Crystal; Symmetry; Theory; Incompressibility [GPa]
LaHg2Tl; Fm-3m; GGA-PBEsol; 61